{"formula": "clean monoclinic HfO2(-111) slab", "case": "N atom (in C2H6N; bonded to 2 C, and to Hf of the surface) of the adsorbed product of the step SiH(NMe2)3 → SiH(NMe2)2* + NMe2*, 0.76 nm⁻² coverage", "xc": "PBEsol ΔSCF on r²SCAN+rVV10 geometries", "remark": "not checked against measurements; the product may have lower forms", "core-level N 1s binding-energy shift (relative to N bonded to 2 C and Si in gaseous SiH(NMe2)3) [eV]": -1.52}